Simulation summary

At the PET-OMat-S+D3(BJ) (machine-learned potential) level, Sr2SI2 in P-3m1 (remark: without LO-TO splitting) shows a highest Γ-point phonon frequency of 214 cm^-1. At the GGA-PBEsol level, NbMnGaC in P6̄m2, no. 187 shows an atomic volume of 12.5 Å³ per atom. At the HSE level, Ga₃AlAs₃Sb in R3m, no. 160 (+2.4% (0001) biaxial strain) shows a theoretical electronic band gap of 0.56 eV. At the HSE level, CuCoRhF₆ in P312, no. 149 (magnetic moments in a 120° spiral) shows a net magnetization of 0.00 μ_B/atom. At the GGA-PBEsol level, CuAl₃P₂Se₂ in P4̄m2, no. 115 shows a lowest zone-center optical phonon frequency (negative if imaginary) of 57.55 cm^-1. According to LDA, Al₇As₄Sb₃ in R3, no. 146 has an atomic volume of 25.1 Å³ per atom. According to v2-sregTM, YPd2Sn2 in I4/mmm has a D(E) averaged from about 0.2 eV below to about 0.2 eV above EF of 0.519 states/eV per atom. At the PET-MAD-S 1.6 (machine-learned potential) level, In2AlP2As in Cm (on the lattice of In2GaP2As) shows a Voigt–Reuss–Hill shear modulus of 33.95 GPa, a Young's modulus E in the Hill approximation of 86.95 GPa, an isotropic Poisson ratio (VRH) of 0.280, a longitudinal wave speed cL in a polycrystal of 5.016 km s⁻¹, an aggregate shear-wave velocity VS of 2.771 km s⁻¹ and a θD from the mean sound velocity of 315.9 K.